Computed values

| Formula | Symmetry | Theory | Shear modulus G [GPa] | Young's modulus [GPa] | Poisson coefficient | D_calc [g/cm³] | Bulk modulus [GPa] | Elastic anisotropy index Aᵁ |
|---|---|---|---|---|---|---|---|---|
| La₃Al₄Sn₂ | C2/m | r2SCAN meta-GGA | 48.4 | 117 | 0.20 | 5.31 | 62.8 | 0.33 |
| BaRhAs | P2₁3 | r²SCAN+rVV10 | 24.6 | 67.0 | 0.36 | 7.09 | 80.5 | 0.42 |